(110)-oriented Ta₂VFe surface (P4/mmm), 8.7 Å film | GGA-PBEsol | mean distance to the nearest neighbour 2.554 Å | distance between the film's outermost nuclei 6.466 Å | shortest distance between two atoms 2.447 Å
La₄Au₃Ag (Pm), substitutional Zn impurity at the Ag site (ZnAg), 1 in 4 | HSE | density of states within about 0.4 eV of the Fermi level 0.699 states/eV per atom